DFT results

LDA predicts that a neutral Te antisite on the Ge site (TeGe) (site 5 of 6) in SnGe6STe6 (Cm) (42-atom cell, from the pure elements) (remark: doubtful: it includes the strain energy of another functional's geometry) has a formation enthalpy of 1.02 eV. MACE-MPA-0 (machine-learned potential) predicts that a neutral Ga antisite on the Al site (GaAl) (site 3 of 4) in In2GaAl4P7 (Cm) (28-atom cell, from the pure elements) has a formation enthalpy of 0.42 eV. HSE06 gives a neutral Rh antisite on the Ir site (RhIr) in NbIr2Rh (P4/mmm) (32-atom cell, from the pure elements) (remark: doubtful: it includes the strain energy of another functional's geometry) a formation enthalpy of 0.11 eV. SevenNet-0 (machine-learned potential) predicts that a neutral Te antisite on the Se site (TeSe) (next to 3 Cd and 1 Hg) in Cd2HgSe2Te (Cm) (36-atom cell, from the pure elements) has a formation enthalpy of 0.25 eV. r²SCAN gives a neutral Y vacancy in YTaAl (P4/nmm) (24-atom cell, from the pure elements) a formation enthalpy of 3.62 eV. optB88-vdW predicts that a neutral Ga vacancy in CaAg3Ga2 (P6/mmm) (36-atom cell, from the pure elements) (remark: doubtful: it includes the strain energy of another functional's geometry) has a formation enthalpy of 0.37 eV. HSE06 gives a neutral vacant C site (Va_C) (next to 3 Nb and 3 V) in Nb3V2C2N3 (P3m1) (40-atom cell, from the pure elements) (remark: doubtful: it includes the strain energy of another functional's geometry) a formation enthalpy of 1.24 eV. PET-OMat-S (machine-learned potential) predicts that a neutral S antisite on the Cu site (SCu) in copper thiophosphate (P-43m) (32-atom cell, from the pure elements) has a formation enthalpy of 2.02 eV. r2SCAN+SOC predicts that a neutral interstitial N atom (N_i) in Mg2TiSn (P4/mmm) (32-atom cell, from the pure elements) (remark: doubtful: it includes the strain energy of another functional's geometry) has a formation enthalpy of -2.42 eV. r²SCAN predicts that a neutral Ga antisite on the Sb site (GaSb) (site 2 of 3) in Ga4AlAs2Sb3 (Cm) (30-atom cell, from the pure elements) has a formation enthalpy of 1.54 eV. LDA gives a neutral Zn antisite on the Cd site (ZnCd) (next to 4 S) in Cd3Zn3S5Se (P1) (24-atom cell, from the pure elements) (remark: doubtful: it includes the strain energy of another functional's geometry) a formation enthalpy of -0.35 eV. PBEsol predicts that a neutral Nb antisite on the Ta site (Nb_Ta) (site 1 of 2) in Ta2NbVO10 (Amm2) (28-atom cell, from the pure elements) has a formation enthalpy of 0.54 eV.